First-principles data

formula & symmetry & case & functional & result \\
\hline
CaGe$_{2}$S$_{3}$ & I4/mmm, #139 & - & DFT-LDA & hole effective mass (harmonic mean over directions) 0.072 m_e \\
Mo$_{5}$MgTe$_{8}$ & F$\bar{4}$3m, #216 & - & HSE06 hybrid DFT & enthalpy of formation 0.05 eV atom⁻¹ \\
CrZr$_{4}$N$_{5}$ & R$\bar{3}$m, #166 & - & TASK & net magnetic moment μ 0.22 Bohr magnetons per atom \\
AuCl$_{3}$ (gold(III) chloride) & P2$_{1}$/c, #14 & pressure: 1 GPa & GW (G0W0@PBEsol) & computed direct band gap 2.769 eV \\
Hf2CoMg & F-43m & - & HSE06 hybrid DFT & computed E$_{g}$ 0.00 eV \\
MnZn$_{4}$Se$_{4}$Te & I$\bar{4}$, #82 & at the lattice parameters of Cd$_{4}$MnSe$_{4}$Te & PET-OMat-S (machine-learned potential) & G$_{H}$ 17.70 GPa; aggregate Young's modulus Y (VRH) 41.29 GPa; C11 41.73 GPa; C12 8.90 GPa; C13 11.14 GPa; C33 39.70 GPa \\
H$_{4}$MnNBr$_{3}$ & P6$_{3}$, #173 & at the lattice parameters of H$_{4}$FeNBr$_{3}$ & DFT (PBEsol) & maximum site-projected spin moment 4.344 μ_B \\
post-perovskite magnesium metagermanate & Cmcm, #63 & +0.5% biaxial strain parallel to (001) & rigid-ion Morse (force field) & strain energy 0.611 meV per atom; average in-plane stress (tensile positive) 2.032 GPa \\